According to HSE06 hybrid DFT, interstitial zirconium (Zr<sub>i</sub>) in baddeleyite (zirconia) (charge -1, spin 1/2, about C1 symmetry, nucleus: Zr with 7 O at 2.04 to 2.29 Å, 3.37 Å from the atom with the most spin) (remark: not checked against measurements) has a ⁹¹Zr quadrupole coupling constant C<sub>Q</sub> of -28.3 MHz and an EFG asymmetry parameter η of 0.57.